crystal; case; method; remark; infrared intensity (per cell, field normal to the surface) [km/mol]
(2×1) Si(001) with H termination everywhere else; "band of the Si-Cl stretch of Cl bonded to Si (mixed with the motion of the slab's own bonds; 2 modes per cell) at the reacting site after the step SiH2Cl2(g) → SiH2Cl* + Cl* (at the two atoms of one dimer (bare Si and bare Si)), A_cell = 2.4 nm²"; rev-vdW-DF2; "not checked against measurements; the product may have lower forms"; 32
β-Si3N4(0001) functionalized with NH2 at 6.0/nm² and NH at 6.0/nm²; band of the rock of NH2 bonded to Si (one mode per cell) at the reacting site before the step N-H* + SiH3(NiPr2) → N-SiH3* + HNiPr2, A_cell = 1.5 nm²; r2SCAN+rVV10; "not checked against measurements; less sure, as it couples to atoms that were held"; 0.1
hydroxylated (-111) surface of monoclinic HfO2 with 2.3 terminal OH/nm² and 2.3 bridging OH/nm²; "band of the bend of OH bonded to two Hf (the lower in wavenumber of 2 such; one mode per cell) at the reacting site before the step O-H* + ZnEt2 → O-ZnEt* + C2H6, A_cell = 1.3 nm²"; DFT (PBEsol); not checked against measurements; 25
α-cristobalite SiO2(101) surface with 4.9 single silanol groups per nm²; "band of the bend of OH bonded to Si (the 3rd highest in wavenumber of 3 such; 3 modes per cell) at the reacting site before the step Hf-O-H* + HfCl4 → Hf-O-HfCl3* + HCl (earlier: HfCl4 binds at O-H and loses Cl as HCl, then H2O replaces the grafted group's Cl with OH, releasing HCl (three times)), A_cell = 1.6 nm²"; DFT (PBEsol); "not checked against measurements; less sure, as it couples to atoms that were held"; 110